The (11-20) surface plane of ordered In0.8Ga0.2Te0.6Se0.4 (R-3m) (6.3 Å thick) was studied in DFT-PBEsol (remark: doubtful: the cell's symmetry or starting geometry may have kept it from a lower structure), where its specific surface energy equals 0.4 J/m².
Within DFT-r2SCAN, the (11-20) surface plane of CrAuTe2 (R-3m) (3.9 Å thick) is found to have a specific surface energy of 0.4 J/m².
Within DFT-PBEsol, the (10-10) surface plane of In2Ti6N (P-3m1) (10.2 Å thick) is found to have a specific surface energy of 1.8 J/m².
The (100) surface plane of AlRh2Mg2 (P4/mbm) (12.6 Å thick) was studied in r²SCAN+rVV10 (remark: doubtful: it includes the strain energy of another functional's geometry), where its specific surface energy equals 2.1 J/m².
The (10-10) surface plane of AlPtTh (P-62m) (6.2 Å thick) was studied in DFT-HSE06 (remark: doubtful: it includes the strain energy of another functional's geometry), where its specific surface energy equals 1.6 J/m².
Within DFT-HSE06, the (010) surface plane of PdTi (P21/m) (9.0 Å thick) (remark: doubtful: it includes the strain energy of another functional's geometry) is found to have a specific surface energy of 1.9 J/m².
The (110) surface of RuPdZnGa (F-43m) (8.5 Å film) was studied in r²SCAN+rVV10, where its specific surface energy equals 2.0 J/m².
Within HISS, the (010) surface plane of ordered W0.5Mo0.5GeSi (Amm2) (6.9 Å thick) (remark: doubtful: it includes the strain energy of another functional's geometry) is found to have a specific surface energy of 2.4 J/m².
Within DFT-HSE06, the (100) surface of Ba5Sr4 (I4/mmm) (7.2 Å film) (remark: doubtful: it includes the strain energy of another functional's geometry) is found to have a specific surface energy of 0.3 J/m².
The (10-10) surface plane of IrRu2Sc3 (P-3m1) (7.8 Å thick) was studied in r²SCAN+SOC (remark: doubtful: it includes the strain energy of another functional's geometry), where its specific surface energy equals 2.3 J/m².
Within r²SCAN+SOC, the (010) surface plane of Hf2YCa3As6 (C2/m) (11.9 Å thick) (remark: doubtful: it includes the strain energy of another functional's geometry) is found to have a specific surface energy of 1.1 J/m².
Within DFT-r2SCAN, the (100) surface plane of Ag8Ge (I4/mmm) (12.9 Å thick) is found to have a specific surface energy of 1.0 J/m².
Within DFT-PBEsol, the (101) surface plane of Pd5Sc4Y (P4/mmm) (9.8 Å thick) is found to have a specific surface energy of 1.7 J/m².
Within DFT-PBEsol, the (100) surface plane of SnCdK2S4 (C2) (10.6 Å thick) is found to have a specific surface energy of 0.3 J/m².
The (100) surface of Au2CuIn (I4/mmm) (8.3 Å film) was studied in DFT (LDA) (remark: doubtful: it includes the strain energy of another functional's geometry), where its specific surface energy equals 1.4 J/m².
The (010) surface plane of ordered Cs0.4Li0.6I (C2/m) (4.7 Å thick) was studied in DFT (LDA) (remark: doubtful: it includes the strain energy of another functional's geometry), where its specific surface energy equals 0.2 J/m².
The (100) surface plane of stannite InZn2CuS4 (I-42m) (5.4 Å thick) was studied in HISS (remark: doubtful: it includes the strain energy of another functional's geometry), where its specific surface energy equals 1.7 J/m².
Within r²SCAN+SOC, the (001) surface plane of V2Ta2C3 (C2/m) (10.0 Å thick) (remark: doubtful: it includes the strain energy of another functional's geometry) is found to have a specific surface energy of 2.4 J/m².
Within DFT-HSE06, the (11-20) surface plane of AlCu2Ca (R3m) (4.2 Å thick) (remark: doubtful: it includes the strain energy of another functional's geometry) is found to have a specific surface energy of 1.0 J/m².
The (110) surface plane of ordered Ga0.7Al0.3 (C2/m) (15.3 Å thick) was studied in SOGGA (remark: doubtful: it includes the strain energy of another functional's geometry), where its specific surface energy equals 0.9 J/m².
Within DFT-PBEsol, the (100) surface plane of Pd2CaSiP (I4mm) (6.2 Å thick) is found to have a specific surface energy of 1.3 J/m².
The (110) surface plane of Ni8Ir2Fe (C2/m) (10.3 Å thick) was studied in DFT-HSE06 (remark: doubtful: it includes the strain energy of another functional's geometry), where its specific surface energy equals 2.3 J/m².
Within DFT-r2SCAN, the (110) surface of TiTa2Te4 (C2/m) (6.9 Å film) (remark: doubtful: it includes the strain energy of another functional's geometry) is found to have a specific surface energy of 0.6 J/m².
The (100) surface plane of Ga3Sr2 (Fdd2) (7.8 Å thick) was studied in DFT-PBEsol, where its specific surface energy equals 0.7 J/m².